{"formula": "IrMo₂ReTa₄", "sg": "Pmmm, no. 47", "xc": "PET-OMAD-S (machine-learned potential)", "Voigt–Reuss–Hill shear modulus [GPa]": 105.0, "isotropic Young's modulus in the Voigt–Reuss–Hill (VRH) scheme [GPa]": 276.3, "maximum phonon frequency at Γ (simulation cell) [cm-1]": 231.3, "isotropic Poisson ratio (VRH)": 0.315, "polycrystalline longitudinal elastic wave velocity vl [km s⁻¹]": 4.829, "S-wave velocity of the polycrystalline material [km s⁻¹]": 2.508}
{"formula": "MgLi2SiSe3S", "sg": "Cm", "xc": "PET-OMat-S (machine-learned potential)", "Voigt–Reuss–Hill shear modulus [GPa]": 17.42, "isotropic Young's modulus in the Voigt–Reuss–Hill (VRH) scheme [GPa]": 45.25, "maximum phonon frequency at Γ (simulation cell) [cm-1]": 471.8, "mixing enthalpy with respect to I4̄2m MgLi₂SiS₄ and I4̄2m MgLi₂SiSe₄ [meV atom⁻¹]": 2.987, "isotropic Poisson ratio (VRH)": 0.299, "polycrystalline longitudinal elastic wave velocity vl [km s⁻¹]": 4.476}
{"formula": "PdAuCu3", "sg": "C2/c", "xc": "SevenNet-l3i5 (machine-learned potential)", "Voigt–Reuss–Hill shear modulus [GPa]": 40.02, "isotropic Young's modulus in the Voigt–Reuss–Hill (VRH) scheme [GPa]": 110.4, "isotropic Poisson ratio (VRH)": 0.379, "polycrystalline longitudinal elastic wave velocity vl [km s⁻¹]": 4.160, "S-wave velocity of the polycrystalline material [km s⁻¹]": 1.835, "Debye temperature derived from elastic moduli [K]": 257.1}
{"formula": "Pb₈Sc₃Zr₅", "sg": "Cm, no. 8", "xc": "PET-OMAD-S (machine-learned potential)", "Voigt–Reuss–Hill shear modulus [GPa]": 23.33, "isotropic Young's modulus in the Voigt–Reuss–Hill (VRH) scheme [GPa]": 63.73, "maximum phonon frequency at Γ (simulation cell) [cm-1]": 199.0, "isotropic Poisson ratio (VRH)": 0.366, "polycrystalline longitudinal elastic wave velocity vl [km s⁻¹]": 3.378, "S-wave velocity of the polycrystalline material [km s⁻¹]": 1.553}
{"formula": "CdMgSSe", "sg": "Pmc2₁, no. 26", "xc": "DFT-r2SCAN", "Voigt–Reuss–Hill shear modulus [GPa]": 17.21, "isotropic Young's modulus in the Voigt–Reuss–Hill (VRH) scheme [GPa]": 46.82, "isotropic Poisson ratio (VRH)": 0.360, "polycrystalline longitudinal elastic wave velocity vl [km s⁻¹]": 4.434, "S-wave velocity of the polycrystalline material [km s⁻¹]": 2.073, "Debye temperature derived from elastic moduli [K]": 235.5}
{"formula": "CsHgInCl6", "sg": "P312", "xc": "DFT-PBEsol", "Voigt–Reuss–Hill shear modulus [GPa]": 4.97, "isotropic Young's modulus in the Voigt–Reuss–Hill (VRH) scheme [GPa]": 13.50, "C11 [GPa]": 28.62, "C12 [GPa]": 17.24, "C13 [GPa]": 10.94}
{"formula": "BiInS₂", "sg": "Cm, no. 8", "xc": "r²SCAN+rVV10", "Voigt–Reuss–Hill shear modulus [GPa]": 14.30, "isotropic Young's modulus in the Voigt–Reuss–Hill (VRH) scheme [GPa]": 37.10, "isotropic Poisson ratio (VRH)": 0.297}
{"formula": "Mo₅V₄", "sg": "C2/m, no. 12", "xc": "MACE-MPA-0 (machine-learned potential)", "Voigt–Reuss–Hill shear modulus [GPa]": 88.71, "isotropic Young's modulus in the Voigt–Reuss–Hill (VRH) scheme [GPa]": 240.3, "isotropic Poisson ratio (VRH)": 0.355, "polycrystalline longitudinal elastic wave velocity vl [km s⁻¹]": 6.789, "S-wave velocity of the polycrystalline material [km s⁻¹]": 3.222, "Debye temperature derived from elastic moduli [K]": 440.0}
{"formula": "Ba4FeCuO4F4", "sg": "Cmmm", "xc": "SevenNet-l3i5 (machine-learned potential)", "Voigt–Reuss–Hill shear modulus [GPa]": 34.31, "isotropic Young's modulus in the Voigt–Reuss–Hill (VRH) scheme [GPa]": 89.09, "maximum phonon frequency at Γ (simulation cell) [cm-1]": 479.8, "mixing enthalpy with respect to I4/mmm Ba₂CuO₂F₂ and I4/mmm Ba₂FeO₂F₂ [meV atom⁻¹]": -1.568, "isotropic Poisson ratio (VRH)": 0.298, "polycrystalline longitudinal elastic wave velocity vl [km s⁻¹]": 4.581}
{"formula": "Al₃Hf₂Ir", "sg": "P6₃/mmc, no. 194", "xc": "PET-OMat-S (machine-learned potential)", "Voigt–Reuss–Hill shear modulus [GPa]": 88.32, "isotropic Young's modulus in the Voigt–Reuss–Hill (VRH) scheme [GPa]": 220.8, "C11 [GPa]": 251.3, "C12 [GPa]": 86.17, "C13 [GPa]": 101.6, "C33 [GPa]": 242.6}
{"formula": "CaGaRh₂Si", "sg": "I4mm, no. 107", "xc": "SevenNet-l3i5 (machine-learned potential)", "Voigt–Reuss–Hill shear modulus [GPa]": 36.62, "isotropic Young's modulus in the Voigt–Reuss–Hill (VRH) scheme [GPa]": 98.65, "C11 [GPa]": 164.1, "C12 [GPa]": 84.42, "C13 [GPa]": 84.78, "C33 [GPa]": 135.9}
{"formula": "CdHg₄S₃SeTe", "sg": "C222, no. 21", "xc": "Stillinger-Weber (force field)", "Voigt–Reuss–Hill shear modulus [GPa]": 21.57, "isotropic Young's modulus in the Voigt–Reuss–Hill (VRH) scheme [GPa]": 57.47, "maximum phonon frequency at Γ (simulation cell) [cm-1]": 352.4, "mixing enthalpy with respect to I4̄m2 CdHg₄Se₄Te and I4̄m2 CdHg₄S₄Te [meV atom⁻¹]": 0.103, "isotropic Poisson ratio (VRH)": 0.332, "polycrystalline longitudinal elastic wave velocity vl [km s⁻¹]": 3.394}
{"formula": "AlGa₂InMn₂", "sg": "Amm2, no. 38", "xc": "DFT-r2SCAN", "remark": "doubtful", "Voigt–Reuss–Hill shear modulus [GPa]": 44.03, "isotropic Young's modulus in the Voigt–Reuss–Hill (VRH) scheme [GPa]": 105.5, "mixing enthalpy with respect to Amm2 MnGaAl and Amm2 MnGaIn [meV atom⁻¹]": 30.26, "isotropic Poisson ratio (VRH)": 0.198, "polycrystalline longitudinal elastic wave velocity vl [km s⁻¹]": 4.369, "S-wave velocity of the polycrystalline material [km s⁻¹]": 2.682}
{"formula": "ordered AlAs₀.₇₅Sb₀.₂₅", "sg": "Cm, no. 8", "xc": "PET-OMAD-S+D3(BJ) (machine-learned potential)", "Voigt–Reuss–Hill shear modulus [GPa]": 32.79, "isotropic Young's modulus in the Voigt–Reuss–Hill (VRH) scheme [GPa]": 84.62, "isotropic Poisson ratio (VRH)": 0.290, "Vickers hardness predicted by an empirical model [GPa]": 4.952}
{"formula": "Au₂In₃P₅", "sg": "C2/m, no. 12", "xc": "MACE-MPA-0 (machine-learned potential)", "Voigt–Reuss–Hill shear modulus [GPa]": 29.51, "isotropic Young's modulus in the Voigt–Reuss–Hill (VRH) scheme [GPa]": 78.02, "maximum phonon frequency at Γ (simulation cell) [cm-1]": 223.3, "isotropic Poisson ratio (VRH)": 0.322, "polycrystalline longitudinal elastic wave velocity vl [km s⁻¹]": 3.875, "S-wave velocity of the polycrystalline material [km s⁻¹]": 1.987}
{"formula": "Ga₂IrVZr₄", "sg": "I4/mmm, no. 139", "xc": "SevenNet-0 (machine-learned potential)", "Voigt–Reuss–Hill shear modulus [GPa]": 27.79, "isotropic Young's modulus in the Voigt–Reuss–Hill (VRH) scheme [GPa]": 77.71, "C11 [GPa]": 174.4, "C12 [GPa]": 95.23, "C13 [GPa]": 115.0, "C33 [GPa]": 146.5}
{"formula": "Al₃As₂BiGaP", "sg": "Cm, no. 8", "xc": "GFN1-xTB (tight binding)", "Voigt–Reuss–Hill shear modulus [GPa]": 21.43, "isotropic Young's modulus in the Voigt–Reuss–Hill (VRH) scheme [GPa]": 56.56, "maximum phonon frequency at Γ (simulation cell) [cm-1]": 338.0, "mixing enthalpy with respect to R3m GaAl₃P₃Bi and R3m GaAl₃As₃Bi [meV atom⁻¹]": -10.26, "isotropic Poisson ratio (VRH)": 0.320, "polycrystalline longitudinal elastic wave velocity vl [km s⁻¹]": 4.277}
{"formula": "Nb₄Ta₂W", "sg": "C2/m, no. 12", "xc": "PET-MAD-S 1.6 (machine-learned potential)", "Voigt–Reuss–Hill shear modulus [GPa]": 30.54, "isotropic Young's modulus in the Voigt–Reuss–Hill (VRH) scheme [GPa]": 84.79, "maximum phonon frequency at Γ (simulation cell) [cm-1]": 181.3, "mixing enthalpy with respect to C2/m WNb₆ and C2/m WTa₆ [meV atom⁻¹]": -3.813, "isotropic Poisson ratio (VRH)": 0.389, "polycrystalline longitudinal elastic wave velocity vl [km s⁻¹]": 3.702}
{"formula": "MgBeSe2", "sg": "Cm", "xc": "DFT-PBEsol", "Voigt–Reuss–Hill shear modulus [GPa]": 26.21, "isotropic Young's modulus in the Voigt–Reuss–Hill (VRH) scheme [GPa]": 68.73, "isotropic Poisson ratio (VRH)": 0.311, "polycrystalline longitudinal elastic wave velocity vl [km s⁻¹]": 5.039, "S-wave velocity of the polycrystalline material [km s⁻¹]": 2.638}
{"formula": "Cs₂HKO₈Se₂", "sg": "C2/m, no. 12", "xc": "MACE-MPA-0 (machine-learned potential)", "Voigt–Reuss–Hill shear modulus [GPa]": 7.92, "isotropic Young's modulus in the Voigt–Reuss–Hill (VRH) scheme [GPa]": 20.56, "maximum phonon frequency at Γ (simulation cell) [cm-1]": 1547, "isotropic Poisson ratio (VRH)": 0.298, "polycrystalline longitudinal elastic wave velocity vl [km s⁻¹]": 2.765, "S-wave velocity of the polycrystalline material [km s⁻¹]": 1.484}
{"formula": "Cr₅Ge₂Mn₃Si₂W₄", "sg": "Fmm2, no. 42", "xc": "MACE-MPA-0 (machine-learned potential)", "Voigt–Reuss–Hill shear modulus [GPa]": 79.75, "isotropic Young's modulus in the Voigt–Reuss–Hill (VRH) scheme [GPa]": 206.5, "maximum phonon frequency at Γ (simulation cell) [cm-1]": 264.2, "mixing enthalpy with respect to P4/mmm W₂Mn₄GeSi and P4/mmm W₂Cr₄GeSi [meV atom⁻¹]": 4.459, "isotropic Poisson ratio (VRH)": 0.295, "polycrystalline longitudinal elastic wave velocity vl [km s⁻¹]": 5.016}
{"formula": "AlAs₅Ga₄InP", "sg": "Cm, no. 8", "xc": "GFN1-xTB (tight binding)", "Voigt–Reuss–Hill shear modulus [GPa]": 28.01, "isotropic Young's modulus in the Voigt–Reuss–Hill (VRH) scheme [GPa]": 73.04, "maximum phonon frequency at Γ (simulation cell) [cm-1]": 385.0, "mixing enthalpy with respect to Cm InAl₅PAs₅ and Cm InGa₅PAs₅ [meV atom⁻¹]": -16.60, "isotropic Poisson ratio (VRH)": 0.304, "Vickers hardness predicted by an empirical model [GPa]": 4.230}
{"formula": "GaRh₆Sc₅", "sg": "Immm, no. 71", "xc": "MACE-MPA-0 (machine-learned potential)", "Voigt–Reuss–Hill shear modulus [GPa]": 61.13, "isotropic Young's modulus in the Voigt–Reuss–Hill (VRH) scheme [GPa]": 160.6, "isotropic Poisson ratio (VRH)": 0.314, "polycrystalline longitudinal elastic wave velocity vl [km s⁻¹]": 5.375, "S-wave velocity of the polycrystalline material [km s⁻¹]": 2.800, "Debye temperature derived from elastic moduli [K]": 368.8}
{"formula": "Hg4SSe3", "sg": "Amm2", "xc": "MACE-MPA-0 (machine-learned potential)", "Voigt–Reuss–Hill shear modulus [GPa]": 12.71, "isotropic Young's modulus in the Voigt–Reuss–Hill (VRH) scheme [GPa]": 34.58, "isotropic Poisson ratio (VRH)": 0.361, "polycrystalline longitudinal elastic wave velocity vl [km s⁻¹]": 2.808, "S-wave velocity of the polycrystalline material [km s⁻¹]": 1.311, "Debye temperature derived from elastic moduli [K]": 141.3}
{"formula": "CaRb₂S₃SeZn₂", "sg": "Cm, no. 8", "xc": "DFT-HSE06", "Voigt–Reuss–Hill shear modulus [GPa]": 17.32, "isotropic Young's modulus in the Voigt–Reuss–Hill (VRH) scheme [GPa]": 43.49, "mixing enthalpy with respect to C2/m Rb₂CaZn₂Se₄ and C2/m Rb₂CaZn₂S₄ [meV atom⁻¹]": -1.013, "isotropic Poisson ratio (VRH)": 0.255, "polycrystalline longitudinal elastic wave velocity vl [km s⁻¹]": 3.809, "S-wave velocity of the polycrystalline material [km s⁻¹]": 2.183}
{"formula": "Ag₃Pt", "sg": "I4/mmm, no. 139", "xc": "MACE-MPA-0 (machine-learned potential)", "Voigt–Reuss–Hill shear modulus [GPa]": 37.00, "isotropic Young's modulus in the Voigt–Reuss–Hill (VRH) scheme [GPa]": 99.88, "C11 [GPa]": 140.6, "C12 [GPa]": 91.20, "C13 [GPa]": 98.35, "C33 [GPa]": 140.6}
{"formula": "CoNiRu", "sg": "I4mm, no. 107", "xc": "MACE-MPA-0 (machine-learned potential)", "Voigt–Reuss–Hill shear modulus [GPa]": 120.9, "isotropic Young's modulus in the Voigt–Reuss–Hill (VRH) scheme [GPa]": 308.0, "C11 [GPa]": 387.8, "C12 [GPa]": 123.4, "C13 [GPa]": 170.2, "C33 [GPa]": 340.3}
{"formula": "Pd2NiSiGe3", "sg": "Cm", "xc": "MACE-MPA-0 (machine-learned potential)", "Voigt–Reuss–Hill shear modulus [GPa]": 30.05, "isotropic Young's modulus in the Voigt–Reuss–Hill (VRH) scheme [GPa]": 82.67, "maximum phonon frequency at Γ (simulation cell) [cm-1]": 317.2, "mixing enthalpy with respect to R3̄m Pd₂NiGe₄ and R3̄m Pd₂NiSi₄ [meV atom⁻¹]": 1.858, "isotropic Poisson ratio (VRH)": 0.376, "polycrystalline longitudinal elastic wave velocity vl [km s⁻¹]": 4.465}
{"formula": "C₇Si₆Ti", "sg": "Imm2, no. 44", "xc": "DFT-PBEsol", "Voigt–Reuss–Hill shear modulus [GPa]": 134.5, "isotropic Young's modulus in the Voigt–Reuss–Hill (VRH) scheme [GPa]": 333.0, "isotropic Poisson ratio (VRH)": 0.238}
{"formula": "As₄CdSi₂Zn", "sg": "I4̄, no. 82", "xc": "SevenNet-l3i5 (machine-learned potential)", "Voigt–Reuss–Hill shear modulus [GPa]": 22.02, "isotropic Young's modulus in the Voigt–Reuss–Hill (VRH) scheme [GPa]": 58.95, "maximum phonon frequency at Γ (simulation cell) [cm-1]": 333.5, "isotropic Poisson ratio (VRH)": 0.339, "polycrystalline longitudinal elastic wave velocity vl [km s⁻¹]": 4.383, "S-wave velocity of the polycrystalline material [km s⁻¹]": 2.164}
{"formula": "MnRh₃Zr₄", "sg": "P4/mmm, no. 123", "xc": "MACE-MPA-0 (machine-learned potential)", "Voigt–Reuss–Hill shear modulus [GPa]": 41.36, "isotropic Young's modulus in the Voigt–Reuss–Hill (VRH) scheme [GPa]": 112.9, "C11 [GPa]": 197.1, "C12 [GPa]": 102.8, "C13 [GPa]": 117.1, "C33 [GPa]": 180.7}
{"formula": "C₃Hf₃N₄Ti₄", "sg": "I4mm, no. 107", "xc": "PET-MAD-S 1.6 (machine-learned potential)", "Voigt–Reuss–Hill shear modulus [GPa]": 165.0, "isotropic Young's modulus in the Voigt–Reuss–Hill (VRH) scheme [GPa]": 402.1, "C11 [GPa]": 447.9, "C12 [GPa]": 176.5, "C13 [GPa]": 93.34, "C33 [GPa]": 520.3}